{"formula": "triclinic Na₂YCuF₈", "sg": "No. 2", "xc": "r2SCAN", "hole effective mass along the a axis [m_e]": 1.7}
{"formula": "BaAgB3S6", "sg": "Cc", "xc": "r2SCAN", "b-axis hole effective mass [m_e]": 1.7, "effective hole mass along a direction 6° from the a axis [m_e]": 2.0, "mh at 6° to the (001) plane normal [m_e]": 3.4}
{"formula": "tetragonal NaZn₂BO₄", "sg": "No. 121", "xc": "r2SCAN", "valence-band hole effective mass within the ab plane [m_e]": 2.2, "mh* along c [m_e]": 1.5}
{"formula": "tetragonal BaReO₄", "sg": "No. 88", "xc": "r2SCAN", "valence-band hole effective mass within the ab plane [m_e]": 21, "mh* along c [m_e]": 10}
{"formula": "triclinic (C₆H₁₀N₂)(ClO₄)₂", "sg": "No. 2", "xc": "r²SCAN+rVV10", "effective hole mass along a direction 2° from the a axis [m_e]": 1.5, "hole mass 8° off [111] [m_e]": 12}
{"formula": "triclinic Cs₂Hg₃Sn₂S₈", "sg": "No. 2", "xc": "r²SCAN+rVV10", "effective hole mass along a direction 6° from the a axis [m_e]": 0.71, "effective mass of holes at 18° to the ac-plane normal [m_e]": 3.1, "mh* (19° from c) [m_e]": 7.4}
{"formula": "tetragonal K₂TlInSe₄", "sg": "No. 82", "xc": "r²SCAN+rVV10", "valence-band hole effective mass within the ab plane [m_e]": 1.1, "mh* along c [m_e]": 0.35}
{"formula": "rhombohedral ordered Na₀.₅Li₀.₅CdF₃", "sg": "No. 146", "xc": "r2SCAN", "valence-band hole effective mass within the ab plane [m_e]": 4.4, "mh* along c [m_e]": 3.2}
{"formula": "tetragonal Sr₃Sc₂O₅Br₂", "sg": "No. 139", "xc": "r²SCAN+rVV10", "valence-band hole effective mass within the ab plane [m_e]": 1.3}
{"formula": "orthorhombic ZnGeO₃ (zinc metagermanate)", "sg": "No. 38", "xc": "r2SCAN", "hole effective mass along the a axis [m_e]": 0.77, "b-axis hole effective mass [m_e]": 2.6}
{"formula": "triclinic AcTcO₄F₂", "sg": "No. 1", "xc": "r2SCAN", "hole mass 8° off [1−10] [m_e]": 3.6, "mh at 10° to the (001) plane normal [m_e]": 11, "hole mass 7° off [110] [m_e]": 30}
{"formula": "trigonal YCu₂ScO₄", "sg": "No. 164", "xc": "r2SCAN", "valence-band hole effective mass within the ab plane [m_e]": 2.4, "mh* along c [m_e]": 19}
{"formula": "rhombohedral Tl₄Tb₃YS₈", "sg": "No. 166", "xc": "r²SCAN+rVV10", "valence-band hole effective mass within the ab plane [m_e]": 0.59, "mh* along c [m_e]": 0.20}
{"formula": "C15H12ClNO2", "sg": "C2", "xc": "r²SCAN+rVV10", "b-axis hole effective mass [m_e]": 21, "mh at 11° to the (001) plane normal [m_e]": 26}
{"formula": "Ag3Bi3ZrS8", "sg": "R-3m", "xc": "r2SCAN", "valence-band hole effective mass within the ab plane [m_e]": 0.23, "mh* along c [m_e]": 0.52}
{"formula": "rhombohedral Ba₂BiGaO₆", "sg": "No. 166", "xc": "r2SCAN", "valence-band hole effective mass within the ab plane [m_e]": 2.2, "mh* along c [m_e]": 5.1}